At the r²SCAN + Landauer transport level, W at the Σ3 (112)[1-10] symmetric tilt grain boundary in fcc Ir (substituting for Ir, 5.52 solute atoms per nm²) (remark: this method missed its lab check on pure metals' clean boundaries; the solute hardly binds there; the solute's site lies off the boundary plane; may not be converged) shows an added area-specific resistance vs. the undoped boundary of 0.229 fΩ m², a RA product of 0.804 fΩ m², a mean probability of electron backscattering at the interface of 61.6 % and a Landauer conductance per unit area of 0.7667 ×10¹⁵ S/m².
According to LAK + Landauer transport, Ta at the Σ5 symmetric tilt GB in bcc W with boundary plane (310) and tilt axis [001] (sitting substitutionally on W positions, solute excess counted as 3.15 solute atoms per nm²) (remark: the same calculation in r2SCAN missed its lab check on pure metals' clean boundaries; may not be converged) has an added area-specific resistance vs. the undoped boundary of 0.17 fΩ m², a RA product of 1.46 fΩ m², a mean probability of electron backscattering at the interface of 52.8 % and a Landauer conductance per unit area of 0.3618 ×10¹⁵ S/m².
According to PBEsol + Landauer transport, Σ3 (111)[1-10] symmetric tilt grain boundary of CsCl-structured NiAl with substitutional Zn on Ni sites (7.04 at/nm² of solute) (remark: the same calculation in r2SCAN missed its lab check on pure metals' clean boundaries; may not be converged) has an added area-specific resistance vs. the undoped boundary of 0.245 fΩ m², a RA product of 0.924 fΩ m², a mean probability of electron backscattering at the interface of 50.1 % and a Landauer conductance per unit area of 0.5418 ×10¹⁵ S/m².
At the PBEsol + Landauer transport level, the Sc impurity in a Σ5(001) twist boundary of FCC Cu (sitting substitutionally on Cu positions, solute excess counted as 1.56 solute atoms per nm²) (remark: the same calculation in r2SCAN missed its lab check on pure metals' clean boundaries; may not be converged) shows an added area-specific resistance vs. the undoped boundary of 0.151 fΩ m², a RA product of 0.312 fΩ m², a mean probability of electron backscattering at the interface of 25.7 % and a Landauer conductance per unit area of 0.8245 ×10¹⁵ S/m².